Computed values

Calculations on CaYCu2Ga4 (Amm2, no. 38) with r2SCAN meta-GGA yield a spectral width of the indefinite-permittivity range of 0.00 eV and an average interband ε₂ between 800 and 2500 nm of 33.

Calculations on Nb8W (I4/mmm, no. 139) with r2SCAN meta-GGA yield a spectral width of the indefinite-permittivity range of 0.00 eV and an average interband ε₂ between 800 and 2500 nm of 18.

With r2SCAN meta-GGA, we obtain for SrPd2InSn (P4/nmm, no. 129) a spectral width of the indefinite-permittivity range of 0.00 eV and an average interband ε₂ between 800 and 2500 nm of 33.

With r2SCAN meta-GGA, we obtain for MgNi5Ga4 (P4/mmm, no. 123) a spectral width of the indefinite-permittivity range of 0.00 eV and an average interband ε₂ between 800 and 2500 nm of 15.

Calculations on Y6Mg5Sb (Cmmm) with r2SCAN meta-GGA yield a spectral width of the indefinite-permittivity range of 0.00 eV and an average interband ε₂ between 800 and 2500 nm of 27.

Calculations on Sr2Ag6Al3 (R-3c, no. 167) with r2SCAN meta-GGA yield a spectral width of the indefinite-permittivity range of 0.00 eV and an average interband ε₂ between 800 and 2500 nm of 47.

Calculations on La3In2Ge (P-3m1, no. 164) with r2SCAN meta-GGA yield a spectral width of the indefinite-permittivity range of 0.00 eV and an average interband ε₂ between 800 and 2500 nm of 40.

Calculations on SrMg11Au (C2/m) with r2SCAN meta-GGA yield a spectral width of the indefinite-permittivity range of 0.00 eV and an average interband ε₂ between 800 and 2500 nm of 55.

Calculations on TiMo2 (Fmmm, no. 69) with r2SCAN meta-GGA yield a spectral width of the indefinite-permittivity range of 0.00 eV and an average interband ε₂ between 800 and 2500 nm of 39.

Calculations on Y3RhIr2Zn2In (Amm2, no. 38) with r2SCAN meta-GGA yield a spectral width of the indefinite-permittivity range of 0.00 eV and an average interband ε₂ between 800 and 2500 nm of 46.

With r2SCAN meta-GGA, we obtain for FeRh4AgGa2 (P4/mmm) a spectral width of the indefinite-permittivity range of 0.00 eV and an average interband ε₂ between 800 and 2500 nm of 25.

With r2SCAN meta-GGA, we obtain for CaTiPt2 (P4/mmm) a spectral width of the indefinite-permittivity range of 0.16 eV and an average interband ε₂ between 800 and 2500 nm of 33.